DFT results

HfTa$_2$Ru$_3$ (P4/mmm) | HSE06 hybrid DFT (remark: doubtful: it includes the strain energy of another functional's geometry) | heat of formation: -0.62 eV per atom
RhPt (P4/mmm) | r2SCAN meta-GGA | heat of formation: -0.02 eV per atom
SrSiP (P4/nmm) | r2SCAN meta-GGA | heat of formation: -0.65 eV per atom
WCu$_4$ (I4/mmm) | r2SCAN meta-GGA | heat of formation: 0.16 eV per atom
BaSr$_2$Mn$_2$O$_8$ (R3m) | r2SCAN+rVV10 | heat of formation: -2.60 eV per atom
ScInCdAl (Pmmm) | r2SCAN meta-GGA | heat of formation: -0.36 eV per atom
Cs$_2$SrCdBr$_6$ (Fm-3m) | r2SCAN+rVV10 (remark: doubtful: it includes the strain energy of another functional's geometry) | heat of formation: -2.05 eV per atom
Ti6VMoC4 (R3m) | HSE06 hybrid DFT | heat of formation: -0.66 eV per atom
CoAl5 (I4/mcm) | HSE06 hybrid DFT (remark: doubtful: it includes the strain energy of another functional's geometry) | heat of formation: -0.21 eV per atom
MgCu$_2$SnTe$_4$ (P-42m) | DFT-LDA | heat of formation: -0.26 eV per atom
La3AlO (Pm-3m) | DFT (PBEsol) | heat of formation: -1.38 eV per atom
Ni$_2$Sn (P4/nmm) | DFT-LDA | heat of formation: -0.21 eV per atom
ScPtGa (P-62m) | DFT-LDA (remark: doubtful: it includes the strain energy of another functional's geometry) | heat of formation: -1.09 eV per atom
CdSn$_3$Se$_4$ (Pm-3m) | r2SCAN meta-GGA | heat of formation: -0.45 eV per atom
MgCu$_2$InGaS$_5$ (Cm) | r2SCAN+D3(BJ) | heat of formation: -0.90 eV per atom
IrCo3Al4 (P4/mmm) | SCAN (remark: doubtful: it includes the strain energy of another functional's geometry) | heat of formation: -0.78 eV per atom